Computed values

Formula & Space group & Method & Result \\
\hline
KNaS$_2$O$_5$ & P2$_1$/m & HISS & theoretical band gap 5.5 eV \\
W$_5$TiN$_6$ & P$\bar{6}$m2 & PBEsol & bulk resistivity at room temperature 64 uOhm cm \\